* alpha-quartz SiO2, gallium–nitrogen complex (GaSi–NO), charge -1, spin 1/2, about C1 symmetry, nucleus: O with 2 Si at 1.61 to 1.63 Å, 2.68 Å from the atom with the most spin: HSE06 ¹⁷O hyperfine coupling (A_xx + A_yy + A_zz)/3 -4.89 MHz, ¹⁷O anisotropic hfi parameter (A∥ − a)/2 -6.23 MHz, eQV_zz/h at the ¹⁷O nucleus -5.16 MHz, asymmetry parameter of the electric-field-gradient (EFG) tensor 0.35, spin-up minus spin-down electron count in the atom's Voronoi cell 0.033 electrons, PAW-sphere s spin population of the atom 0.001 electrons
* amorphous InGaZnO4 cooled from the melt at 270 K/ps, Zn atom (bonded to 4 O; 2.59 Å from the defect) at interstitial H (charge -1; as a hydroxyl; nearest metals Zn at 2.6 Å, In at 2.6 Å, In at 2.7 Å, Ga at 3.0 Å and In at 3.4 Å): HSE06 on r2SCAN geometries (remark: such values missed their lab check; a learned potential made the glass; metals trap two of the electrons, and in HSE06 such forms are almost never as stable as charge +1) QCC C_Q for Zn-67 15.7 MHz